Computed values

Crystal	System	Functional	Remark	Result
GaN(10-10) with 4.1 × 10¹⁴ HF cm⁻² adsorbed, terminated by one F on each top Ga and one H on each top N	reaction HF(g) → HF(surface, split or whole), 0.99 nm² slab cell	r2SCAN+rVV10	not checked against measurements; a rebuilt layer, which a real surface needn't reach	mean differential reaction energy over the range from zero to this coverage -0.78 eV; average reaction energy from 2.0 per nm² to this coverage -0.93 eV
initially clean, unterminated 4H-SiC(11-20) after adsorbing 3.7 nm⁻² of O	reaction O(g) → O(surface), 1.07 nm² slab cell	RPBE//r2SCAN+rVV10	r2SCAN+rVV10 missed its lab check on metals; a lower structure may exist; a rebuilt layer, which a real surface needn't reach	mean differential reaction energy over the range from zero to this coverage -6.63 eV
β-Si3N4(10-10) with 4.5 NH2 and 4.5 NH per nm², after replacing 1.5 NH2 per nm² by F	reaction NH2(surface) + HF(g) → F(surface) + NH3(g), 1.32 nm² slab cell	r2SCAN+rVV10	not checked against measurements	mean differential reaction energy over the range from zero to this coverage -1.15 eV; average reaction energy from 0.8 per nm² to this coverage -1.14 eV
initially bare rutile SnO2(110), after replacing 0.8 O per nm² by S	reaction O(surface) + H2S(g) → S(surface) + H2O(g), 1.29 nm² cell	RPA@PBEsol//r2SCAN+rVV10	not checked against measurements; sensitive to the slab's thickness	mean differential reaction energy over the range from zero to this coverage -0.69 eV